Computed values

- B3 beryllium telluride (110) grown on tetragonal AlInP2(100) [zincblende (110)], coincidence cell 2: HSE (remark: not checked against measurements) valence offset (film less substrate) 0.44 eV, conduction offset (film less substrate) 0.64 eV
- cubic gallium nitride (110) grown on cubic boron phosphide (110): r2SCAN+rVV10 with dielectric-dependent hybrid r2SCAN band edges valence offset (film less substrate) -2.28 eV